Simulation summary

| crystal | system | theory | remark | lowest stable charge state [e] |
|---|---|---|---|---|
| alpha-quartz SiO2 | point defect As_O | hybrid DFT (HSE06) | not checked against measurements | -1 |